CuIn2Sn2 (space group P4bm), (110) surface | r2SCAN | surface energy per unit area: 0.45 J m-2
(1 0 2) Ba5Ge3 surface (space group P4/ncc, tetragonal) | r2SCAN | surface energy per unit area: 0.50 J m-2
Cs2WO4 (cesium tungstate) (space group C2, monoclinic), (0 0 1) surface | r2SCAN+rVV10 | surface energy per unit area: 0.39 J m-2
(1 0 0) NiIn14Ge6S28 surface (space group P-1, triclinic) | r2SCAN | surface energy per unit area: 0.29 J m-2
SrNi4B (space group P6/mmm), (0001) surface, no spin | r2SCAN | surface energy per unit area: 1.66 J m-2
Ca3In4O9 (space group C2/m), (10-2) surface | r2SCAN+rVV10 | surface energy per unit area: 1.57 J m-2
(3 1 2) ScZr2Ru4Bi surface (space group I4/mmm, tetragonal) | r2SCAN+rVV10 | surface energy per unit area: 2.32 J m-2
La3Mg3Ni2Rh (space group P-62m), (10-10) surface, no spin | r2SCAN | surface energy per unit area: 0.94 J m-2